We ran DFT (r2SCAN) on skutterudite Co4KSb12 and found that its theoretical band gap Eg is 0.00 eV.
When O4SbV (#60) is calculated with r2SCAN+rVV10, the atomic volume is 13.1 Å^3/atom.